First-principles data

Crystal & Symmetry & Case & Method & Remark & Result & experiment \\
\hline
(010)-oriented ordered InCl$_{0.6}$I$_{0.4}$ surface & C2/m, monoclinic & 7.2 Å film & PET-OMat-S (machine-learned potential) & doubtful: the cell's symmetry or starting geometry may have kept it from a lower structure & specific surface energy 0.12 J/m^2 & - \\
La4Fe4Si3Ge5 & Cm & - & r2SCAN & - & mean nearest-neighbour (NN) distance of silicon for a coordination number of 3 2.396 Å; mean nearest-neighbour (NN) distance of germanium for a coordination number of 3 2.493 Å & - \\
Ti6PtGe2 & P-62m & - & LDA & doubtful: it includes the strain energy of another functional's geometry & formation energy per atom -0.65 eV/atom & - \\
(11$\bar{2}$0)-oriented CsTlTe surface & P3m1, trigonal & 14.9 Å film & TASK & - & VBM depth below vacuum 2.84 eV & - \\
YGaN$_2$ & P3m1, trigonal & - & r2SCAN & - & a-axis length 3.536 Å; length of lattice vector c 5.484 Å & - \\
FeCo$_2$Ga & Fm$\bar{3}$m, cubic & chromium substituting for iron (CrFe), 1 in 8 & PBEsol+DMFT & - & largest persistent d-electron local moment in the paramagnet 2.568 Bohr magnetons; largest instantaneous d-shell magnetic moment 3.007 Bohr magnetons & - \\
La3In4Ge & I4/mcm & - & PBEsol & - & average DOS within approximately ±0.4 eV of the Fermi level 0.642 states/eV per atom & - \\
Rh$_4$Zn$_3$Sb & I4/mmm, tetragonal & neutral antisite zinc on the antimony sublattice (ZnSb), 32-atom cell & PBEsol & - & average DOS within approximately ±0.4 eV of the Fermi level 0.328 states/eV per atom & - \\
chalcopyrite-type ZnGeP$_2$ & - & - & r2SCAN & - & a-axis length 5.447 Å; length of lattice vector c 10.73 Å; ρ$_{calc}$ 4.172 g cm⁻³; mean nearest-neighbor separation 2.340 Å; mean nearest-neighbour (NN) distance of phosphorus for a coordination number of 4 2.347 Å & a = 5.467 Å, density = 4.17 g/cm³ (chalcopyrite) \\
BaGa2Al4 & Cmmm & (110) surface, 8.6 Å film & HSE06 & - & work function φ 3.87 eV & - \\
HfPt$_2$Pb & P4/mmm, tetragonal & - & rSCAN & - & average DOS within approximately ±0.4 eV of the Fermi level 0.602 states/eV per atom & - \\
Sr$_2$HfSnO$_6$ & P2$_1$/c, monoclinic & zirconium substituting for hafnium (ZrHf), 1 in 4 & HSE06 & - & calculated largest spacing between adjacent energy levels near the Fermi level 6.006 eV; calculated energy gap between occupied and unoccupied states 6.006 eV & - \\
WTaAs$_3$ & C2/m, monoclinic & - & PET-OMat-S (machine-learned potential) & - & Hill shear modulus 73.72 GPa; Young's modulus (Voigt–Reuss–Hill average) 184.0 GPa; ν$_H$ 0.248; longitudinal wave velocity of the polycrystalline aggregate 4.570 km/s; polycrystalline shear wave velocity 2.646 km/s; Debye temperature from elastic constants 330.0 K & - \\
HfZrSe2Te2 & P3m1 & neutral Hf vacancy (next to 6 Te), 48-atom cell, from the pure elements & optB86b-vdW & doubtful: it includes the strain energy of another functional's geometry & formation energy 4.31 eV & - \\
CsKSr$_2$STe$_2$ & Cm, monoclinic & - & MS2 & - & directionally averaged hole effective mass (harmonic mean) 0.547 m_0 & - \\
Bi2Te3-type In$_2$Te$_3$ & - & zirconium substituting for indium (ZrIn), 1 in 14 & LDA & - & average DOS within approximately ±0.4 eV of the Fermi level 0.378 states/eV per atom & - \\